Calculated properties

## clean (0001) facet of Ru, reaction Ta(NMe2)5 → C10H29N5Ta* + H* (by C-H scission; Ta(NMe2)5 = pentakis(dimethylamido)tantalum) at a full inhibitor layer of (dimethylamino)trimethylsilane (bound by SiMe3(NMe2) → SiC5H14N* + ½ H2; 1.9 per nm²), 1.57 nm² surface unit cell
r²SCAN+rVV10 results
remark: an unconfirmed saddle; the inhibitors move aside, over an unknown barrier
Bader charge on the reacting Ru atom in the transition state: 0.05 e
Bader charge on the reacting C atom in the transition state: 0.35 e
Bader charge on the reacting H atom in the transition state: -0.15 e

## gas-phase reaction Cu(OiPr) → Cu(OH) + propene
ωB97M(2)//ωB97M-V results
remark: not checked against measurements
ΔH^‡(298 K), single step: 234.7 kJ mol⁻¹

## O_i in a-In-Ga-Zn-O (In:Ga:Zn = 1:2:1), site that forms a peroxide in charge state 0, with one O bonded to Zn at 2.03 Å and In at 2.17 Å and the other to In at 2.18, 2.25 and 2.52 Å
HISS results
remark: a learned potential made the glass; not checked against measurements, and a related check on crystals missed; a single hole may be bound too weakly; one site in one model
(0/-) CTL below the CBM: 1.79 eV
(-/2-) CTL below the CBM: 2.01 eV
(0/-) CTL above the VBM: 1.84 eV
(-/2-) CTL above the VBM: 1.62 eV

## pristine TiN(100), C atom (bonded to H and 2 C; one of 3 alike) of intact adsorbed (benzene)(1,3-cyclohexadiene)ruthenium, θ = 0.86 nm⁻²
RPBE ΔSCF on r²SCAN+rVV10 geometries results
remark: not checked against measurements; partly dissociated, with a bond stretched by over 18%
core-level C 1s binding-energy shift (relative to C bonded to H, 2 C and Ru in gaseous Ru(C6H6)(chd), 1.42, 1.42 and 2.21 Å from its heavy neighbours, after adding the adsorbate-free surface's work function): -3.27 eV

## wurtzite GaN (P63mc), O on N's site next to a vacancy of Ga, charge +1, spin 3/2, about Cs symmetry, nucleus: Ga with 4 N at 1.93 to 1.95 Å, 1.93 Å from the atom with the most spin
hybrid DFT (HSE06) results
remark: a state with opposed spins is lower; the ground state is unsure; the isotropic part lacks core polarization
smallest-magnitude principal value of the ⁶⁹Ga hyperfine tensor: -33.0 MHz
intermediate-magnitude principal value of the ⁶⁹Ga hyperfine tensor: -33.6 MHz
largest-magnitude principal value of the ⁶⁹Ga hyperfine tensor: -33.9 MHz

## initially bare Si(100), with buckled dimers (p(2×2)), after adsorbing 3.4 HF per nm², removal of one surface atom as SiF4(g), 1.18 nm² cell
rev-vdW-DF2//r²SCAN+rVV10 results
remark: not checked against measurements; an upper bound
lowest removal energy found among the sites, with any ligands supplied by the surface: 4.79 eV

## perovskite SrTiO3 with 1 Ba for Sr in 4 formula units, (111) film at -2% biaxial strain, space group Pm, pseudocubic axes a ≤ b ≤ c
DFT (LDA) results
remark: the same calculation in PBEsol on the r2SCAN+rVV10 structure missed its lab check; for one orientation of the dopants
a-axis high-frequency permittivity ε∞: 6.38
b-axis optical permittivity: 6.42
high-frequency dielectric constant along c: 6.42

## InGaZnO₄ (amorphous, low density, 4.75 g/cm³), O atom (of those within 4 Å) whose 1s level changes most at an O vacancy (charge +2)
HSE06 ΔSCF on r²SCAN geometries results
remark: not checked against measurements; a learned potential made the glass; some sites aren't minima in HSE06; some sites include a lasting rearrangement of the glass
1σ spread of the O 1s core-level binding-energy shift over 31 sites: 0.38 eV

## Mo(110), with half a layer of O in threefold hollows (2×1), reaction H2S → SH* + H* (dissociative adsorption), 1.12 nm² cell
r²SCAN+rVV10 results
remark: this method missed its lab check on barriers
activation energy with respect to the adsorbed reactant: 0.21 eV
energy of the transition state above the separated reactants: -0.60 eV
reverse barrier height Eb,rev: 0.77 eV

## amorphous In-Ga-Zn oxide (In:Ga:Zn = 1:1:2), Zn atom (bonded to 4 O; 3.29 Å from the defect) at an O vacancy holding two H (charge 0; as two H on metals; the missing O was bonded to 2 In and 2 Zn; nearest metals Zn at 2.1 Å, Zn at 2.2 Å, In at 2.2 Å, In at 2.5 Å and Zn at 3.5 Å)
LAK on r²SCAN geometries results
remark: such values missed their lab check; a learned potential made the glass; the sign means little, as η is near 1
electric quadrupole interaction constant C_Q(⁶⁷Zn): -31.5 MHz

## baddeleyite-type HfO₂, defect pair of tin on the hafnium site and a fluorine interstitial (Sn_Hf–Fᵢ), charge -3, atom: O with 3 Hf at 1.99 to 2.89 Å, 1 Sn at 2.32 Å, 1 F at 2.39 Å and 1 O at 2.40 Å, 2.3 Å from the defect
PBEsol ΔSCF on r²SCAN geometries results
remark: such values missed their lab check
O 1s binding energy shift with respect to the corresponding site in the pristine bulk: -1.37 eV
O 1s XPS chemical shift vs. the mean of all oxygen sites in the defect-free crystal: -1.61 eV

## CH₃C* dissociation into CH₃* and C* on Rh(111)
harmonic transition-state theory on optB88-vdW//rev-vdW-DF2 results
remark: the same calculation in rev-vdW-DF2 missed its lab check on barriers
log10 of the rate constant of the forward reaction in s⁻¹ at 200 °C: -4.5
log10 of the rate constant of the forward reaction in s⁻¹ at 300 °C: -1.3
log10 of the rate constant of the forward reaction in s⁻¹ at 400 °C: 0.9
log10 of the reverse rate constant in s⁻¹ at 300 °C, per site at unit coverages: 6.7